Calculated properties

BiLa6Ni2 in Immm, (121)-oriented surface, spin polarisation off by r2SCAN meta-GGA → surface energy γ 0.7 J/m^2
CaF12P2 in P-4m2 by HSE06 hybrid DFT → calculated energy gap 10.3 eV
Ni21Ga2B6 in Fm-3m by r2SCAN meta-GGA → mass per unit volume 8.56 g/cc, decomposition energy ΔEd (compound minus competing phases) -10 meV atom⁻¹, cohesive energy 5.11 eV per atom, density of states at the Fermi level 0.53 per eV per atom
Ba8Sr8Ca7GdBiMo7O48 in P1 by r2SCAN meta-GGA → ΔHf -2.9 eV per atom
Ag31Cu16O64P15Pb2 in P1 by r2SCAN, without spin-orbit coupling, averaged at 300 K, over all directions → average effective mass of holes 11.93 m0
As4B4S7 in P-1 by r2SCAN+D4 → atomic volume 20 Å³/atom
Mg2Na2OS2 in I4/mmm by a learned potential, on a structure that the potential relaxed and DFT didn't → V_MLIP (MLIP-relaxed geometry, not DFT-relaxed) 16.29 Å³/atom, ΔEf with both energy and relaxation from an ML potential instead of DFT -1.896 eV per atom, MLP-predicted formation energy with respect to competing phases for a structure relaxed by the MLP only, without DFT 44 meV atom⁻¹
Cu11Ge3NiSb in P21/m by HSE06 hybrid DFT → calculated energy gap 0.0 eV
CrO5Ti in Pnma by r2SCAN meta-GGA → shear modulus G 31 GPa, Young's modulus of elasticity 74 GPa
CoTe3 in Pnnm, (110)-oriented surface, slab: large by RPBE → RPBE-calculated hydrogen adsorption energy ΔE_H* 0.05 eV
Hf2Li6MgN8Zr2 in R-3m by HSE06 hybrid DFT → calculated energy gap 2.6 eV
PbTe in P63/mmc by a fit to the RPA's screening (on r2SCAN's bands) → screening wave vector 1.05 Å⁻¹
ScAs in P63/mmc by DFT (PBEsol) → B0 92 GPa
Al3F11H4Rb6 in Pmm2 by r2SCAN meta-GGA → net spin moment 0.0 μB/atom
BC3Cl3O6 in P1 by r2SCAN+rVV10 → B0 7 GPa
AsGeInO6 in P42nm by r2SCAN+rVV10 → splitting between the lowest and next conduction bands at the conduction band minimum 2.30 eV, smallest energy separation to the next band among states near the valence band maximum 0.31 eV, hole effective mass in the lightest direction 1.58 m0, mh* along the heaviest direction 2.22 m0, depth of the highest opposite-spin valence state below the valence band maximum 0.00 eV, VB1–VB2 splitting at the VBM 0.64 eV